Computed values

HSE06 on r2SCAN geometries gives an O atom (neighbours Ga at 1.84 Å (which has 4 O), In at 2.06 Å (4 O), In at 2.22 Å (6 O); 2.46 Å from the defect) at an O vacancy (charge +2; the missing O was bonded to 2 In and 1 Ga; nearest metals Ga at 2.1 Å, In at 2.5 Å, In at 2.5 Å, Ga at 2.6 Å and Ga at 3.3 Å) in amorphous InGaZnO4 (a-InGaZnO4) (remark: such values missed their lab check; a learned potential made the glass) a quadrupole coupling C_Q of ¹⁷O of 5.78 MHz and a field-gradient asymmetry η of 0.16.

HSE06 on r2SCAN geometries predicts that an O atom (bonded to 1 In, 1 Ga and 1 Zn; 2.72 Å from the defect) at an O vacancy (charge +2; the missing O was bonded to 3 In and 1 Zn; nearest metals In at 2.1 Å, In at 2.4 Å, Zn at 2.5 Å, In at 2.8 Å and Zn at 3.1 Å) in amorphous InGaZnO_x (In/Ga/Zn molar ratio 2/1/1) (remark: such values missed their lab check; a learned potential made the glass; includes a lasting rearrangement of the glass) has a quadrupole coupling C_Q of ¹⁷O of 5.22 MHz.

HSE06 on r2SCAN geometries predicts that an O atom (bonded to 4 In at 2.09 to 2.22 Å) in amorphous In-Ga-Zn oxide (In:Ga:Zn = 10:1:1) (defect-free, quenched sample 4) (remark: such values missed their lab check; a learned potential made the glass) has a quadrupole coupling C_Q of ¹⁷O of -2.17 MHz.